| Formula | Symmetry | Method | Density [g/cm³] | Cohesive energy [eV/atom] |
|---|---|---|---|---|
| Cd3BeS4 | Pmn21 | DFT (r2SCAN) | 4.46 | 3.24 |